Calculated properties

bare, unpassivated (0001) surface of the α polymorph of Al2O3, surface Al atom (bonded to 3 O, and to C of the adsorbate; 0.4 Å above the adsorbate-free surface's top heavy atom) beside reacted GaEt3 (split into C4H10Ga (on Al and O) and C2H5 (on Al)), adsorbate coverage of 0.73 per nm² by r²SCAN ΔSCF on r²SCAN+rVV10 geometries (remark: its lab check passed, but had no case like this; its calibration, in a metal, may not carry over; other products may be lower) => Al 2p3/2 core-electron binding energy (CEBE) from the adsorbate-free substrate's vacuum level on a scale anchored to one measured line 78.61 eV